First-principles data

Q: What does LAK on r²SCAN geometries give for an O atom (bonded to 2 In and 2 Zn; 1.71 Å from the defect) at an O vacancy (charge +2; the missing O was bonded to 3 In and 1 Zn; nearest metals In at 1.8 Å, Zn at 2.2 Å, In at 2.4 Å, In at 2.6 Å and Zn at 3.3 Å) in a-InGaZnO4 obtained at a quenching rate of 270 K ps⁻¹ (remark: such values missed their lab check; a learned potential made the glass; includes a lasting rearrangement of the glass)?
A: The quadrupole coupling C_Q of ¹⁷O is 3.03 MHz.